First-principles data

With rev-vdW-DF2, we obtain for H2O adsorbed on Ru(10-15) precovered with 1.8 PhEt per nm² (1.69 nm² cell, PhEt: ethylbenzene) (remark: this method missed its lab check on clean surfaces; the clean surface's cell may differ in width) a change in adsorption energy from the clean surface (positive if weaker) of 0.23 eV.
With LDA on r2SCAN+rVV10 geometries, we obtain for a shorted capacitor of polar (Pca21) Hf0.5Zr0.5O2 (001) between Ir(111) electrodes (8 cation planes thick, ordered alloy, fcc Ir strained to fit the film, abrupt single-domain model, polarization counted from cubic fluorite) (remark: the same calculation in HSE06 missed its lab check; the electrode is strained by up to 6.7%) a hole barrier (interface that the polarization points toward) of 1.26 eV.
Calculations on a surface Co atom (bonded to H and 9 Co, and to Si of the adsorbate; 0.1 Å above the adsorbate-free surface's top heavy atom) beside the adsorbed product of the step SiH2Cl* → SiH2* + Cl* (earlier: SiH2Cl2 dissociates at its bond to Cl) on adsorbate-free Co(0001) (adsorbed at an areal density of 1.19/nm²) with r2SCAN ΔSCF on r2SCAN+rVV10 geometries (remark: its lab check passed, but had no case like this; the product may have lower forms; about the mean of a spin-split line) yield a core-level Co 2p3/2 binding-energy shift (relative to the substrate's own line) of -0.02 eV, an initial-state part of the Co 2p3/2 shift (relative to the substrate's own line) of -0.13 eV and a final-state (screening) part of the Co 2p3/2 shift (relative to the substrate's own line) of 0.11 eV.
With HSE06, we obtain for Au(Si)-Feᵢ in diamond cubic silicon (No. 227) (charge -1, spin 2, about Cs symmetry, nucleus: Si with 3 Si at 2.33 to 2.34 Å, 1 Au at 2.41 Å and 1 Fe at 2.88 Å, 2.88 Å from the atom with the most spin) (remark: the ground state is unsure) a net spin on the atom (in its Voronoi cell) of 0.033 electrons, a net s spin on the atom (in its PAW sphere) of 0.005 electrons, a net p spin on the atom (in its PAW sphere) of 0.009 electrons and a net d spin on the atom (in its PAW sphere) of 0.003 electrons.
Calculations on a Zn atom (bonded to 4 O; to 5 O without the defect; 1.98 Å from the defect) at an O vacancy (charge +2; the missing O was bonded to 1 Ga and 3 Zn; nearest metals Ga at 1.8 Å, Zn at 2.0 Å, Zn at 2.3 Å, Zn at 2.5 Å and Ga at 2.9 Å) in non-crystalline In–Ga–Zn oxide with [In]:[Ga]:[Zn] = 1:1:4 with LAK on r2SCAN geometries (remark: such values missed their lab check; a learned potential made the glass) yield a quadrupole coupling C_Q of ⁶⁷Zn of -28.9 MHz.
With LC-ωPBE-D3(BJ)/SMD//B3LYP-D4, we obtain for OH⁻-mediated Sc–O bond cleavage in the Sc(OH)₂(H₂O)-OSi(OH)₃ cluster model of scandium silicate in aqueous solution (hydrolysis reaction, 3 additional explicit waters, etchant concentration 1 mol/L) (remark: this method missed its lab check; the change with temperature is unreliable; the metal has fewer neighbors than in many solids, so may react far more easily than its film; the metal may hold too few waters; ωB97M-V's barriers on metals are below measured ones; forms with a further bridge, which can be much lower, were left out) a log10 of the Eyring rate per bond in s⁻¹ (80 °C, 1 mol/L of etchant) of 6.6.
Calculations on the reaction Rh(acac)3* → Rh(acac)2* + acac* on Rh(111) precovered with 23.5 B per nm² (1.57 nm² cell, acac: acetylacetonate) with rev-vdW-DF2 (remark: this method missed its lab check on clean surfaces' barriers; the layer has a lower arrangement that the search missed; the surface itself rearranges; the search may have missed a lower arrangement of the layer; DFT didn't follow the whole path) yield an energy of the transition state relative to the gas-phase reactant of -0.64 eV.
With r²SCAN, we obtain for Si(In)-Hᵢ in zinc blende indium(III) phosphide (No. 216) (charge 0, C3v symmetry, local vibrational mode: the highest of 7, mainly a stretch of Si-H) a harmonic wavenumber of 1915 cm-1, a harmonic wavenumber (64-site cell, one k-point) of 1908 cm-1, a harmonic wavenumber (D in place of the defect's H) of 1373 cm-1 and a harmonic wavenumber (³⁰Si in place of ²⁸Si at the defect's Si) of 1913 cm-1.
With RPBE//r2SCAN+rVV10, we obtain for the reaction GeH4(g) → GeH3* + H* (dissociative adsorption) at two neighbouring atoms of a step's edge (bare C and bare C) on otherwise H-terminated 4H-SiC(0001) with bilayer steps (cell cross-section 2.62 nm² parallel to the surface) (remark: not checked against measurements) an adsorption energy before reaction (negative if bound) of 0.13 eV and a reaction energy (from the separated reactants to the product) of -2.89 eV.
With harmonic transition-state theory on optB88-vdW//rev-vdW-DF2, we obtain for the elementary step MoI₄* → MoI₃* + I* on the Si termination of tetragonal MoSi₂(112) at 8.1 nm⁻² Cl precoverage (1.24 nm² of surface per periodic cell) (remark: the same calculation in rev-vdW-DF2 missed its lab check on clean surfaces' barriers; the surface itself rearranges; it may split as it lands; the layer has a lower arrangement that the search missed; the layer rearranges into a higher form than its reference, and a lower one may exist; may include a further rebuilding of the surface; no saddle, and the path may rise further; may be too fast, as any rise to the separated fragments isn't counted) a log10 of the forward rate constant in s⁻¹ (200 °C) of -10.4, a log10 of the forward rate constant in s⁻¹ (300 °C) of -6.6 and a log10 of the forward rate constant in s⁻¹ (400 °C) of -3.9.
With HSE06, we obtain for B(Ga)-Va(Ga) in zinc blende gallium(III) arsenide (No. 216) (charge -1, spin 1, about Cs symmetry, nucleus: B with 4 As at 2.12 to 2.16 Å, part of the defect, 2.12 Å from the atom with the most spin) a quadrupole coupling eQVzz/h of ¹¹B of -0.31 MHz, a field-gradient asymmetry η of 0.08, a net spin on the atom (in its Voronoi cell) of 0.012 electrons and a net s spin on the atom (in its PAW sphere) of -0.001 electrons.
Calculations on a Ga atom (bonded to 4 O; 3.61 Å from the defect) at an O vacancy holding one H (charge +1; as H on metal; the missing O was bonded to 1 In and 2 Ga; nearest metals Ga at 1.8 Å, Ga at 2.2 Å, In at 3.3 Å, In at 3.4 Å and Ga at 3.5 Å) in amorphous In-Ga-Zn oxide (In:Ga:Zn = 1:2:1) with r²SCAN (remark: not checked against measurements; a learned potential made the glass; without the cell's charged background, about 0.2 eV higher per unit of positive charge; with the core hole its sign may differ) yield an initial-state Ga 1s binding-energy shift (relative to its element's mean in the defect-free film) of 0.62 eV and an initial-state Ga 1s binding-energy shift (relative to the same atom without the defect) of 0.41 eV.
With HSE06 on r2SCAN geometries, we obtain for a Zn atom (bonded to 4 O; to 5 O without the defect; 2.78 Å from the defect) at an O vacancy holding two H (charge 0; as two H on metals; the missing O was bonded to 1 In and 2 Zn; nearest metals Zn at 1.9 Å, In at 2.1 Å, Zn at 2.1 Å, Zn at 2.8 Å and Zn at 3.0 Å) in non-crystalline In–Ga–Zn oxide with [In]:[Ga]:[Zn] = 5:1:6 (remark: such values missed their lab check; a learned potential made the glass; includes a lasting rearrangement of the glass) a quadrupole coupling C_Q of ⁶⁷Zn of -24.4 MHz.
With PBEsol, we obtain for an adsorbed Sn monomer at a type-B step (triangular microfacet) on Pt(111) (remark: the same calculation in r2SCAN+rVV10 missed its lab check on barriers) a hopping barrier on the upper terrace of 0.208 eV, a hopping barrier along the step's foot of 0.403 eV, a barrier for descending the step by a hop, from its upper edge of 0.431 eV, a Ehrlich-Schwoebel barrier by a hop (descent saddle less terrace saddle) of 0.319 eV, a barrier for descending the step by exchange, from its upper edge of 0.766 eV and a Ehrlich-Schwoebel barrier by exchange (descent saddle less terrace saddle) of 0.654 eV.
Calculations on the reaction Zn(N(CH3)2)(C2H5)* → Zn(C2H5)* + N(CH3)2* on W(110) with r2SCAN+rVV10//rev-vdW-DF2 (remark: the same calculation in rev-vdW-DF2 missed its lab check; no saddle, as the path falls straight to the products) yield an energy of the proposed path's top above the adsorbed reactant of 0.07 eV.
With r2SCAN with half a core hole, we obtain for an O atom (of a hydroxyl; neighbours Ga at 1.90 Å (which has 4 O), Ga at 1.90 Å (4 O); H at 0.969 Å; 0.97 Å from the defect) at interstitial H (charge +1; as a hydroxyl; nearest metals Ga at 2.5 Å, Ga at 2.5 Å, Ga at 2.8 Å, Zn at 3.1 Å and Zn at 3.3 Å) in amorphous gallium-zinc oxide (5:1 Ga:Zn) (broadening = 1 eV, energy calibrated to expt. ZnO peak) (remark: not checked against measurements; a learned potential made the glass) a peak cross-section of the O K-edge absorption (1st of 2 peaks) of 1.27 Mb and a peak cross-section of the O K-edge absorption (2nd of 2 peaks) of 1.28 Mb.
With r²SCAN, we obtain for near-interfacial V_O defect with one N atom added, a-HfO₂ on a-Al₂O₃ (0.1 Å into the a-Al₂O₃ from interface 1) (remark: one site in one model; a metastable level in HSE06; the same calculation in HSE06 missed its lab check) a transition level above valence band of amorphous HfO2 (+1/0) of 1.71 eV.
With G0W0@ωB97X-D3(BJ)//ωB97X-D3(BJ), we obtain for gaseous SnCl4(SMe2) (name: tetrachloro(dimethyl sulfide)tin) a binding energy of occupied level 1 (counted from the highest, with levels of like energy grouped) of 10.4 eV.
Calculations on the product complex of the gas-phase ligand exchange Ru(C2H5)Cp(CO)2 + TiCl4 → RuCpCl(CO)2 + Ti(C2H5)Cl3 (S = 0) with r2SCAN-D4//ωB97X-D3(BJ) (remark: not checked against measurements) yield an enthalpy at 298 K relative to the separated reactants of 36.3 kJ/mol.
With harmonic transition-state theory on rev-vdW-DF2, we obtain for CH₂CCH* → CHCCH* + H* on Hf/N-terminated HfN(100) (remark: this method missed its lab check on barriers) a log10 of the forward rate constant in s⁻¹ (200 °C) of 1.1, a log10 of the forward rate constant in s⁻¹ (300 °C) of 3.2, a log10 of the forward rate constant in s⁻¹ (400 °C) of 4.6 and a log10 of the backward rate constant in s⁻¹ (300 °C, per site at unit coverages) of 4.1.
With PBEsol on HSE06 geometries, we obtain for Ag(Al) in w-aluminum nitride (charge -1, spin 1/2, about C3v symmetry, nucleus: Ag with 4 N at 2.14 to 2.18 Å, part of the defect, 2.14 Å from the atom with the most spin) (remark: transition-metal guests' couplings missed their lab check; the orbital term is left out, and may be large) an isotropic ¹⁰⁷Ag hyperfine coupling a of 31.7 MHz and an axial ¹⁰⁷Ag hyperfine coupling b (A∥ = a + 2b) of -24.9 MHz.
Calculations on C on Al's site next to Cl on O's site in α-Al2O3 (R-3c) (charge 0, atom: O with 1 C at 1.39 Å and 2 Al at 1.88 to 2.15 Å, 1.4 Å from the defect) with r2SCAN ΔSCF (remark: such values missed their lab check) yield a core-level O 1s binding-energy shift (relative to the perfect crystal) of 1.37 eV, an initial-state part of the O 1s shift (relative to the perfect crystal) of 1.66 eV and a final-state (screening) part of the O 1s shift (relative to the perfect crystal) of -0.29 eV.
Calculations on one titanium atom on an unsupported 1T-PtS₂ monolayer with two sulfur vacancies, one on each side, at the closest possible distance with rev-vdW-DF2 on r2SCAN+rVV10 geometries (remark: not checked against measurements; may not be converged; the empty opening is metastable; a lower state that displaces an atom of the sheet isn't counted) yield a barrier to pass through the sheet from its deepest site of 0.47 eV.
With r²SCAN, we obtain for Li diffusion via vacancies in cubic gold (No. 225) (replacing gold, with a gold-site vacancy as its partner) a Bader charge of Li (in the lowest state) of 0.88 e, a magnetic moment of Li (in the lowest state) of 0 μB, a relaxation volume (in the lowest state) of -10.8 Å³ and a shortest Li-Au distance (in the lowest state) of 2.85 Å.
Calculations on an O atom (bonded to 3 In and 1 Ga; 3.55 Å from the defect) at interstitial H (charge +1; as a hydroxyl; nearest metals Ga at 2.3 Å, In at 2.6 Å, In at 2.8 Å, Ga at 3.1 Å and In at 3.2 Å) in non-crystalline In–Ga–Zn oxide with [In]:[Ga]:[Zn] = 2:1:1 with r²SCAN (remark: such values missed their lab check; a learned potential made the glass; includes a lasting rearrangement of the glass) yield a quadrupole coupling C_Q of ¹⁷O of 2.54 MHz and a field-gradient asymmetry η of 0.49.
With HSE06, we obtain for H interstitial in the interfacial region of amorphous SiO₂ on the (010) surface of β-Ga₂O₃ (on the a-SiO₂ side, 1.6 Å from interface 2, bonds: 1 O at charge +1, 1 Ga at charge -1) (remark: one site in one model; the H stays a proton, with its electrons on the stack's own atoms; its depth differs with its charge; this method missed its lab check) an effective correlation energy U (charge 0) of -1.25 eV.
With r2SCAN on HSE06 geometries, we obtain for Lu(Hf)-Va(O) in monoclinic hafnia (charge 0, spin 1/2, on the O site with 3 Hf at a mean 2.08 Å, about C1 symmetry, nucleus: Hf with 7 O at 2.04 to 2.25 Å, 3.38 Å from the atom with the most spin) a net spin on the atom (in its Voronoi cell) of 0.006 electrons.
With r²SCAN, we obtain for an O atom (bonded to 1 In, 1 Ga and 1 Zn; 3.87 Å from the defect) at an O vacancy (charge 0; the missing O was bonded to 2 Ga and 2 Zn; nearest metals Zn at 1.5 Å, Ga at 1.5 Å, Zn at 2.3 Å, Ga at 2.3 Å and Ga at 3.5 Å) in non-crystalline In–Ga–Zn oxide with [In]:[Ga]:[Zn] = 1:3:2 (remark: not checked against measurements; a learned potential made the glass; with the core hole its sign may differ) an initial-state O 1s binding-energy shift (relative to its element's mean in the defect-free film) of -0.14 eV and an initial-state O 1s binding-energy shift (relative to the same atom without the defect) of -0.06 eV.
Calculations on the reaction Si₂Cl₆* → SiCl₂SiCl₃* + Cl* on Si-terminated Mo₃Si(110) precovered with 3.0 PF₃ per nm² (1.35 nm² of surface per periodic cell) with harmonic transition-state theory on rev-vdW-DF2 (remark: this method missed its lab check on clean surfaces' barriers; the layer rearranges into a higher form than its reference, and a lower one may exist; any barrier to entering the layer is left out; may be too fast, as any rise to the separated fragments isn't counted) yield a log10 of the reaction probability per collision from the gas (300 °C, if the layer doesn't block it) of -4.0.
Calculations on N(O)-N(O) in anatase titania (charge +1, spin 1/2, about Cs symmetry, nucleus: O with 3 Ti at 1.92 to 1.99 Å, 2.9 Å from the atom with the most spin, mean of 2 alike) with PBEsol on HSE06 geometries (remark: this charge is never the stable one) yield an isotropic ¹⁷O hyperfine coupling a of -1.23 MHz, an axial ¹⁷O hyperfine coupling b (A∥ = a + 2b) of -2.37 MHz, a quadrupole coupling eQVzz/h of ¹⁷O of -0.74 MHz and a net spin on the atom (in its Voronoi cell) of 0.020 electrons.
Calculations on a rutile TiO₂ supercell (8 formula units) containing 1 interstitial H plus 1 Al substituting for Ti (most stable candidate in the search, (101) layer of P1 symmetry locked in plane to the MoO₂ lattice) with LDA (remark: not checked against measurements; for one orientation of the dopants; the film keeps a shear from its dopants' order) yield a strain imposed on the film's plane through the basal lattice constant (positive if tensile) of 6.06 % and a strain imposed on the film's plane through lattice constant c (positive if tensile) of -5.34 %.
With PBE0-D3(BJ)/SMD//B3LYP-D4, we obtain for the aqueous cleavage of the Si-H bond of SiH2(NH2)-H (a cluster model of hydrogen-rich nitride or polysilazane) by water (associative route in pure H₂O, 3 explicit waters in addition to the reactants) (remark: this method missed its lab check; the change with temperature is unreliable; probably overstates the barrier, as another protonated group would leave first) a log10 of the Eyring rate per bond in s⁻¹ (80 °C, in pure water) of -0.8 and a log10 of the Eyring rate per bond in s⁻¹ (160 °C, in pure water) of 1.1.